Computed values

Crystal	Symmetry	System	Method	Result
K₂AgI₂Br	Immm	in the K₂NaI₂Br lattice	HSE06 hybrid DFT	theoretical energy band gap 3.3 eV
MgTi2O4	Fd-3m	+1% uniaxial strain along [001]	GFN1-xTB (tight binding)	lowest zone-centre optic mode frequency (negative when imaginary) 69.08 1/cm
InGa5As6	P3m1	on the lattice of InGa5P6	HSE06 hybrid DFT	theoretical energy band gap 1.2 eV
MgZnSi2O6	I222	-	TASK	direction-averaged hole mass m_h (harmonic mean) 2.434 m_e